Calculated properties

1. underdense amorphous InGaZnO4 of density 5.53 g/cm³, In atom (neighbours O at 2.07, 2.17, 2.20, 2.24 and 2.32 Å; nearest metal Ga at 3.09 Å; 2.11 Å from the defect) at an O vacancy (charge +1; the missing O was bonded to 2 In and 2 Ga; nearest metals Ga at 1.9 Å, In at 2.1 Å, Ga at 2.5 Å, In at 2.6 Å and Ga at 3.4 Å): LAK on r²SCAN geometries (remark: not checked against measurements; a learned potential made the glass; the isotropic part lacks core polarization; this form is never the stable one in HSE06) isotropic ¹¹⁵In hyperfine coupling 845 MHz, principal ¹¹⁵In hyperfine value (smallest in size) 807 MHz, principal ¹¹⁵In hyperfine value (middle in size) 810 MHz, principal ¹¹⁵In hyperfine value (largest in size) 918 MHz